DFT results

| Crystal | System | Method | Remark | ⁷¹Ga quadrupole coupling constant (C_Q) [MHz] | Electric field gradient asymmetry parameter |
|---|---|---|---|---|---|
| a-InGaZnO$_{4}$ (cooling rate 3 K/ps) | Ga atom (bonded to 5 O at 1.84 to 2.18 Å), quenched, defect-free, sample ID 3 | r²SCAN | such values missed their lab check; a learned potential made the glass | 12.1 | 0.07 |